With r2SCAN, we obtain for Y2NiAuAl4 (Amm2) an interband ε2 (3 eV) of 13 and an interband ε2 (5 eV) of 8.1.
Calculations on MoPd5Zn4 (P4/mmm) with r2SCAN yield a magnetic moment of 0.00 μB per atom.
With r2SCAN, we obtain for Cr3GeN (Cmcm) a magnetic moment of 0.00 μB per atom.
Calculations on MnHP2O7 (manganese(III) hydrogen pyrophosphate) (P2_1/c) with r2SCAN+U yield an elastic constant (C11) of 81.1 GPa, an elastic constant (C12) of 27.7 GPa, an elastic constant (C13) of 12.1 GPa, an elastic constant (C22) of 169 GPa, an elastic constant (C23) of 13.4 GPa and an elastic constant (C33) of 48.8 GPa.